DFT results

Hg8Zn7VO16 [C2/m], (11-1) surface / r²SCAN / γ_surf: 0.33 J m⁻²